Simulation summary

[MACE-MPA-0 (machine-learned potential)] MgPd4Zn2Ga (space group P4/mmm), point defect V_Zn× (next to 4 Ga and 8 Pd), 32-atom cell, μi = μi(pure element): formation energy = 1.08 eV
[LDA] TiNb2Ru4Al (space group R-3m), point defect C_i×, 32-atom cell, μi = μi(pure element) (remark: doubtful: it includes the strain energy of another functional's geometry): formation energy = 0.23 eV
[r2SCAN+rVV10] Zn8S3Se5 (space group R3m), neutral S vacancy (site 1 of 3), 48-atom cell, from the pure elements (remark: doubtful: it includes the strain energy of another functional's geometry): formation energy = 4.39 eV
[HSE] WRh6Sn (space group P4/mmm), point defect V_Rh× (next to 8 Rh and 4 Sn), 32-atom cell, μi = μi(pure element) (remark: doubtful: it includes the strain energy of another functional's geometry): formation energy = 1.61 eV
[SevenNet-l3i5 (machine-learned potential)] Hf3Co2Ni2Si5 (space group Pmm2), point defect Si_Co× (next to 2 Hf and 6 Si), 24-atom cell, μi = μi(pure element): formation energy = 1.47 eV
[rev-vdW-DF2] Y4SiSeS2 (space group P2/m), point defect V_S× (site 2 of 2), 32-atom cell, μi = μi(pure element) (remark: doubtful: it includes the strain energy of another functional's geometry): formation energy = 4.72 eV
[GGA-PBEsol] LuAl3C3 (space group P63/mmc), neutral Lu vacancy, 56-atom cell, from the pure elements (remark: doubtful): formation energy = 6.41 eV
[r²SCAN] MgCdZnS3 (space group Cm), point defect V_Mg×, 36-atom cell, μi = μi(pure element): formation energy = 6.28 eV
[PET-OMat-S (machine-learned potential)] Cs2SnCl4Br2 (space group I4/mmm), neutral Cs interstitial, 36-atom cell, from the pure elements: formation energy = -1.49 eV
[PET-MAD-S 1.6 (machine-learned potential)] CaMg5Sc4 (space group P4/mmm), point defect V_Sc× (next to 8 Mg and 6 Sc), 40-atom cell, μi = μi(pure element): formation energy = 1.38 eV
[rVV10] ordered GeS0.375Se0.5Te0.125 (space group Pm), point defect V_Se× (site 4 of 4), 32-atom cell, μi = μi(pure element): formation energy = 2.18 eV
[HSE] CaCu3Sn4O12 (space group Im-3), point defect V_O×, 40-atom cell, μi = μi(pure element) (remark: doubtful: it includes the strain energy of another functional's geometry): formation energy = 4.18 eV
[HSE] Au13Cu3 (space group Amm2), point defect Cu_Au× (site 1 of 7), 32-atom host supercell, Au-rich regime (remark: doubtful: it includes the strain energy of another functional's geometry): formation energy = -0.07 eV
[AM05] CdZnGeO4 (space group Cm), point defect V_Cd× (5-fold site), 28-atom cell, μi = μi(pure element) (remark: doubtful: it includes the strain energy of another functional's geometry): formation energy = 3.92 eV
[r2SCAN+rVV10] W3SnS7Se (space group P3m1), point defect F_i×, 36-atom cell, μi = μi(pure element): formation energy = 0.88 eV
[PET-OMat-S (machine-learned potential)] Sr6Mg2N (space group Fm-3m), neutral Sr-on-Mg antisite, 36-atom cell, from the pure elements: formation energy = 0.62 eV
[GGA-PBEsol] ordered HfSn0.5Ge0.5O4 (space group Pmmm), point defect V_Hf× (site 2 of 3), 24-atom cell, μi = μi(pure element): formation energy = 17.03 eV
[MS-B86bl] Ba4Ag3Ga (space group Pmm2), point defect V_Ba× (next to 6 Ag and 1 Ga), 32-atom cell, μi = μi(pure element) (remark: doubtful: it includes the strain energy of another functional's geometry): formation energy = 1.48 eV
[HSE] NiIn2GeO6 (space group R3), point defect Ge_Ni×, 40-atom cell, μi = μi(pure element): formation energy = 2.63 eV
[PET-OMat-S (machine-learned potential)] ordered MoS1.5Te0.5 (space group C2/m), point defect Mo_Te×, 24-atom cell, μi = μi(pure element) (remark: doubtful: it includes the strain energy of another functional's geometry): formation energy = 3.99 eV
[GGA-PBEsol] NaGdS2 (space group R-3m), neutral Na vacancy, 28-atom cell, from the pure elements: formation energy = 3.43 eV
[vdW-DF3-opt1] Ba2Mg4Sn3Sb (space group P-4m2), point defect Sn_i×, 40-atom cell, μi = μi(pure element) (remark: doubtful: it includes the strain energy of another functional's geometry): formation energy = 1.97 eV
[PET-OMAD-S (machine-learned potential)] Pb5SnS5Se (space group Pm), neutral Pb vacancy (site 5 of 5), 24-atom cell, from the pure elements: formation energy = 1.69 eV
[MS-PBEl] ScHf3Zr2 (space group P-62m), point defect Zr_Sc×, 48-atom cell, μi = μi(pure element) (remark: doubtful: it includes the strain energy of another functional's geometry): formation energy = 0.07 eV